DFT results

Q: What does r2SCAN+D3(BJ) give for monoclinic TiPt3S3Te4Se (space group Cm, no. 8) (+2.4% biaxial strain in the (100) plane)?
A: The theoretical energy band gap is 0.0 eV.

Task: estimate the r2SCAN+D3(BJ)-ATM result for monoclinic C6FCl2N3O6 (space group C2, no. 5) (at 1.5 GPa).
Answer: theoretical energy band gap 2.6 eV

Q: What does CAM-B3LYP give for α-tetrathiafulvalene (C6H4S4) (space group P21/c, no. 14)?
A: The theoretical energy band gap is 5.2 eV.

Q: What does r2SCAN meta-GGA give for tetragonal ordered W0.75Mo0.25O3 (space group I4mm, no. 107) (-2.4% uniaxial strain along [100])?
A: The theoretical energy band gap is 0.7 eV.

Task: estimate the HSE06 hybrid DFT result for monoclinic ordered YSc0.5Ga0.5N2 (space group C2/m, no. 12) (on the lattice of Y2ScInN4).
Answer: theoretical energy band gap 1.7 eV

Task: estimate the TASK result for tetragonal Nb-Ru-Co-Al compound NbRu5CoAl5 (space group I-4m2, no. 119) (at 3 GPa).
Answer: theoretical energy band gap 0.0 eV

Q: What does HSE06 hybrid DFT give for orthorhombic FrKMnF5 (francium potassium manganese fluoride) (space group Pmmm, no. 47)?
A: The theoretical energy band gap is 4.2 eV.

Q: What does DFT (PBEsol) give for SrTa4O11 (space group P6322) (at 8 GPa)?
A: The theoretical energy band gap is 3.8 eV.

Task: estimate the LAK result for tetragonal Ta-Nb-Ni compound TaNbNi (space group P4/nmm, no. 129).
Answer: theoretical energy band gap 0.0 eV

Q: What does sX-LDA give for trigonal NaBaVF6 (sodium barium vanadium fluoride) (space group P312, no. 149)?
A: The theoretical energy band gap is 5.2 eV.

Q: What does rev-vdW-DF2 give for monoclinic PbAs (lead arsenide) (space group C2/m, no. 12) (-4.5% uniaxial strain along [001])?
A: The theoretical energy band gap is 0.0 eV.

Q: What does HSE06 hybrid DFT give for tetragonal Ta-Pt-Ga compound TaPt6Ga (space group P4/mmm, no. 123)?
A: The theoretical energy band gap is 0.0 eV.

Task: estimate the SCAN result for tetragonal ordered Cs0.5K0.5HCl2 (space group I422, no. 97).
Answer: theoretical energy band gap 6.1 eV

Task: estimate the AM05 result for tetragonal PbGeSi4N8 (space group I-4, no. 82) (+1.5% shear strain between [100] and [001]).
Answer: theoretical energy band gap 2.1 eV

Task: estimate the HSE06 hybrid DFT result for rhombohedral NaLaZr2O6 (sodium lanthanum zirconium oxide) (space group R3, no. 146) (-0.75% uniaxial strain along [1-100]).
Answer: theoretical energy band gap 5.5 eV

Q: What does sX-LDA give for orthorhombic ordered Mg0.5Cd0.5S (space group Pmc21, no. 26)?
A: The theoretical energy band gap is 2.7 eV.